{"compound": "In₅As₃S₃", "space_group": "Pmm2", "system": "temperature: 300", "method": "HSE06", "κ_L,c (300 K, BTE, HSE06) [W m-1 K-1]": 5.78}